amorphous InGaO_x (In/Ga = 2/1), O atom (bonded to 3 In; to 4 In without the defect; 2.52 Å from the defect) at interstitial H (charge -1; as H on metal; nearest metals Ga at 1.6 Å, In at 2.5 Å, In at 2.8 Å, In at 3.0 Å and Ga at 3.2 Å); r2SCAN (remark: not checked against measurements; a learned potential made the glass; usually not the lowest form at this charge; without the cell's charged background, about 0.2 eV higher per unit of positive charge; with the core hole its sign may differ); O 1s binding energy shift in the initial-state approximation, relative to the O mean in the pristine film: -0.34 eV; initial-state ΔBE(O 1s) vs. the same atom without the defect: -0.32 eV
monoclinic ZrO2 (P21/c), Nb on Zr's site next to a vacancy of O, charge -1, spin 1, on the O site with 4 Zr at a mean 2.21 Å, about C1 symmetry, nucleus: Zr with 7 O at 2.05 to 2.29 Å, 3.43 Å from the atom with the most spin; HSE06 (remark: hardly checked against measurements for such a metal; the isotropic part is numerically unsure by about 3 MHz; the isotropic part lacks core polarization); smallest-magnitude principal value of the ⁹¹Zr hyperfine tensor: -4.20 MHz; ⁹¹Zr principal hyperfine coupling constant of intermediate magnitude: -4.72 MHz; ⁹¹Zr principal hyperfine coupling constant of largest magnitude: -5.07 MHz
initially bare Ru(10-10), after adsorbing 17.4 Br per nm², 0.92 nm² cell; rev-vdW-DF2//r2SCAN+rVV10 (remark: a lower structure may exist; a rebuilt layer, which a real surface needn't reach; its electronic state is in doubt; r2SCAN+rVV10 missed its lab check on level shifts; r2SCAN+rVV10's magnetism here may be an artefact); work function Φ: 6.30 eV; modification-induced work function change, ΔΦ: 1.29 eV
pristine bixbyite-type In2O3(111), C atom (bonded to 3 H and C) of intact adsorbed acetic acid, surface coverage 0.56 nm⁻²; PBEsol ΔSCF on r2SCAN+rVV10 geometries (remark: not checked against measurements; at best metastable, as a reacted form is lower); C 1s core-electron binding energy shift (ΔCEBE) relative to C bound to 3 H and C in an isolated AcOH molecule: -2.36 eV
180°-rotated stack of CdI2-type monolayer ZnCl2 on monolayer PtS2 with AbC BaC registry, stacking sequence read from the bottom up, capital letters denote anions, lattice-matched by strain; LDA (remark: not checked against measurements); valence band maximum with respect to the top-surface vacuum level: -6.332 eV; CBM vs. vacuum (top surface): -4.583 eV
isolated Ni adatom on Mo(100); RPBE (remark: the same calculation in r2SCAN+rVV10 missed its lab check on barriers); ΔE_hop, easy direction: 1.048 eV
fluorinated m-HfO2(-111) slab with F coverage of 18.3 nm⁻², recoil ejection of O from the surface, O atom 1.84 Å below the topmost atom, with 3 O-Hf bonds to the surface, recoil along the outward surface normal, 1.31 nm² cell, 0 K; PBEsol on r2SCAN geometries (remark: not checked against measurements); single-point removal energy of neutral O with no geometry optimization: 10.17 eV
Mg at the Cu(111)/Ta-terminated rock-salt TaN(111) coincidence interface, areal solute density 1/0.72 nm⁻², commensurate 13:9 surface cells, θ = 13.9°, ε(TaN) = -2.3%, -2.3%; r2SCAN (remark: not checked against measurements; an idealized interface, with no sites tried inside the TaN; the partner has distorted); lowest segregation energy, referenced to a substitutional site in bulk Cu (negative values favour segregation): -0.13 eV
Si(100)-(2×1) with one OH and one H coadsorbed on each dimer in a non-alternating arrangement along the row, F atom (in F2S, which has no bond to the surface; bonded to S; one of 2 alike) of reacted SF4 (split into F2S (with no bond to the surface) and 2 × F (on Si)), surface coverage 0.85 nm⁻²; r2SCAN ΔSCF on r2SCAN+rVV10 geometries (remark: its lab check passed, but had no case like this; the surface is metastable, as it has a lower form; other products may be lower; less sure, as electrons probably drifted into a level that the hole pulls down; a charge-transfer final state, so the main line may lie higher); BE(F 1s) relative to E_vac of the surface prior to adsorption (single-line experimental calibration): 691.47 eV
Mo(CO)6 on hydroxylated β-phase Ga2O3(010), 5.8 terminal and 5.8 bridging OH per nm², not dissociated, surface concentration 0.73E14 cm-2; r2SCAN+rVV10 (remark: not checked against measurements); E_slab+ads − E_slab − E_ads,free: -0.77 eV
V-substituted 2H-MoTe2 (P63/mmc, 3.12% of Mo replaced, N_V = 4.1×10²⁰ cm⁻³), ordered uncharged dopants in a bulk layered crystal, r2SCAN+rVV10-optimized lattice of the undoped material, spin-orbit effects ignored; LAK on r2SCAN+rVV10 geometries (remark: the same calculation in HSE06 missed its lab check); calculated Δ(EC − EV) of the pristine host with the same density p of jellium-compensated holes: 0.000 eV
gaseous Ta(NMe2), name: (dimethylamido)tantalum; binary-encounter-Bethe (BEB) theory on G0W0 levels//ωB97X-D3(BJ) (remark: not checked against measurements); kiz (Maxwellian, Te = 2 eV): 2.9e-15 m³/s; kiz (Maxwellian, Te = 3 eV): 1.2e-14 m³/s; kiz (Maxwellian, Te = 5 eV): 4.7e-14 m³/s; kiz (Maxwellian, Te = 10 eV): 1.6e-13 m³/s
transition state of the gas-phase oxidative addition Cu(acac) + SiH2Cl2 → CuH(SiHCl2)(acac), triplet path; acac: acetylacetonate; ωB97X-D3(BJ); absolute value of the imaginary frequency: 39 cm⁻¹; sum of Hirshfeld charges on the atoms of the first reactant: 0.41 e; total spin population on the atoms of the first reactant: 1.32
the aqueous equilibrium [Hf(C5H7O2)(OH)3(H2O)] + C5H8O2 ⇌ [Hf(C5H7O2)2(OH)2(H2O)] + H2O, ligand, in any protonation state: acetylacetonate; r2SCAN-D4/SMD//B3LYP-D4 with 12 explicit outer waters (remark: not checked against measurements, and ωB97M-V/SMD's mean absolute error on binding constants is 2.5 log units); log10(Keq) at T = 25 °C: 7.5
HBr-covered tetragonal SrTiO3(001), SrO-terminated, at 5.0 HBr per nm², starting from the bare surface, removal of one surface atom as H2O(g), in-plane supercell area: 1.21 nm2; RPBE//r2SCAN+rVV10 (remark: not checked against measurements; a rebuilt layer, which a real surface needn't reach; an upper bound); lowest removal energy found among the sites, with any ligands supplied by the surface: 1.12 eV
clean (0001) surface of hexagonal La2O3, C atom (bonded to N and 2 C, and to La of the surface) of intact adsorbed aniline, surface coverage 0.83 nm⁻²; HSE06 ΔSCF on r2SCAN+rVV10 geometries (remark: its lab check passed, but had no case like this; a little less sure, as it converged slowly); BE(C 1s) relative to E_vac of the surface prior to adsorption (single-line experimental calibration): 291.09 eV